## orthorhombic Y3Zn2Al3 (Cmcm), (010) slab, 10.5 Å film
HSEsol results
electronic DOS in a window of about ±0.2 eV centered on the Fermi energy: 0.394 states/eV per atom

## tetragonal Sr2PtNi3Ge4 (P-4m2), neutral V_Ge center (site 1 of 3), 30-atom cell
r2SCAN results
electronic DOS in a window of about ±0.4 eV centered on the Fermi energy: 0.625 states/eV per atom

## monoclinic Tl5BiSe4 (C2/m), (110) slab, 8.3 Å film
HSE06 results
ionization potential: 5.00 eV

## AlAsSiS (P3m1), sheet, 3 layers
r2SCAN+D4+SOC results
directionally averaged hole effective mass (harmonic mean): 0.182 mₑ

## CaTi2O4-type ferroferric oxide, Ir_Fe center (site 1 of 2), 1 in 18
PBEsol results
remark: not the ground state; doubtful: the cells may differ in a second way, such as a distortion that only some of them made, so their differences needn't come from the stated change
electronic DOS in a window of about ±0.4 eV centered on the Fermi energy: 0.820 states/eV per atom
degree of spin polarisation around EF: -60.22 %
cell spin magnetic moment: 66.71 Bohr magnetons
maximum local spin moment: 3.642 Bohr magnetons

## Ta5Sb4 (I4/m), (001) surface, 3.5 Å film
HISS results
remark: doubtful: it includes the strain energy of another functional's geometry
E_surf: 1.71 J m⁻²

## Sn2Si6C7Ge (Cm)
r2SCAN+SOC results
electronic DOS in a window of about ±0.4 eV centered on the Fermi energy: 0.060 states/eV per atom

## Pb2SnSTe2 (P3m1)
HSE06 results
effective mass of electrons: 0.15 mₑ

## orthorhombic ZnSiO3 (zinc metasilicate) (Pnma)
HSE06 results
computed min. direct gap: 5.904 eV

## Zr11TaCo2Ga4 (Amm2)
r2SCAN results
a-axis length: 6.725 angstrom
lattice constant b: 13.45 angstrom
lattice parameter c: 7.766 angstrom

## Nb3Rh (Pm-3n), Li substituting for Nb, 1 in 24
PET-OMat-S (machine-learned potential) results
substitution energy: 1.42 eV

## Mg8AuAl2 (Immm), (001) surface, 14.3 Å film
HSE06 results
work function: 4.03 eV

## Co2AlSi (Fm-3m)
LDA results
remark: doubtful: it includes the strain energy of another functional's geometry
formation energy from the elements: -0.68 eV/atom

## monoclinic ordered In0.625Al0.375As (Pm), neutral V_In center (site 2 of 5), 32-atom cell
r2SCAN results
maximum local spin moment: 0.381 Bohr magnetons

## Cs3LaI6 (P42/m), Y substituting for La, 1 in 4
HSE06 results
computed largest Eg near the Fermi energy: 4.279 eV
computed ε(lowest unoccupied) − ε(highest occupied): 4.279 eV

## monoclinic Fe3Ni2Cu (C2)
r2SCAN results
electronic DOS in a window of about ±0.4 eV centered on the Fermi energy: 0.693 states/eV per atom
degree of spin polarisation around EF: -60.37 %
maximum local spin moment: 2.979 Bohr magnetons

## orthorhombic ordered K2CuAs0.5Sb0.5 (Amm2)
HSE06 results
mean atomic volume: 30.9 Å3/atom

## monoclinic AsS2 (P21)
HSE06+D3(BJ) results
computed largest Eg near the Fermi energy: 2.027 eV
computed ε(lowest unoccupied) − ε(highest occupied): 2.027 eV

## NbRhNi2 (Pmmn)
LDA results
electronic DOS in a window of about ±0.2 eV centered on the Fermi energy: 0.505 states/eV per atom

## tetragonal Sc3Rh2Al (P4/mmm), neutral V_Rh center, 24-atom cell, from the pure elements
r2SCAN results
E_form: 2.65 eV

## trigonal BaMgAg2In2 (P-3m1)
LDA results
formation energy from the elements: -0.33 eV/atom

## B8 aluminium phosphide, Sb_Al center, 1 in 18
PBEsol results
electronic DOS in a window of about ±0.4 eV centered on the Fermi energy: 0.144 states/eV per atom

## monoclinic In5AlP4As2 (Pm), neutral Al_P center (site 4 of 4), 24-atom cell, from the pure elements
SCAN results
remark: doubtful: it includes the strain energy of another functional's geometry
E_form: 2.87 eV

## Ca3PClIBr (Pmmm)
PET-OMAD-S (machine-learned potential) results
remark: doubtful: the cell and its end members may not have kept one structure
enthalpy of mixing ΔH_mix from the P4/mmm end members Ca3PClBr2 and Ca3PClI2: 4.875 meV per atom

## monoclinic Ta6Nb5 (C2/m), (100) slab, 11.7 Å film
r2SCAN+rVV10 results
work function: 3.61 eV

## hexagonal ordered Sr0.5Ca0.5Pd2Sn (P-6m2), Sb_Sn center, 1 in 8
r2SCAN results
a-axis length: 4.591 angstrom
lattice parameter c: 9.884 angstrom
average bond length at the dopant site (6 nearest neighbors): 2.716 angstrom
ΔV_atom/V_atom: 0.858 %

## NiPdZn10 (Imm2)
HSE06 results
computed energy gap: 0.00 eV

## tetragonal AgCl (silver(I) chloride) (P42/mnm)
PBEsol+D3(BJ) results
remark: doubtful: it includes the strain energy of another functional's geometry
formation energy from the elements: -0.32 eV/atom
observed: AgCl (cubic, Fm-3m): formation enthalpy = -127 kJ/mol (298 K)

## monoclinic MnBeTe2 (Cm)
MACE-MPA-0 (machine-learned potential) results
remark: not the ground state
formation energy from the elements: -0.21 eV/atom

## shandite-type Ni3In2Se2, Fe_Ni center, 1 in 12
MACE-MPA-0 (machine-learned potential) results
substitution energy: 0.55 eV

## tetragonal Heusler MnRh2Sb, (100) slab, 4.1 Å film
r2SCAN results
E_surf: 1.46 J m⁻²

## SrAg4 (I4/mmm), (100) surface, 8.6 Å film
HSE06 results
work function: 3.24 eV